* non-crystalline germanium-tellurium (21 at.% Ge and 79 at.% Te): r2SCAN with HSE06's shift (remark: a learned potential made the glass) refractive index at 1550 nm 4.275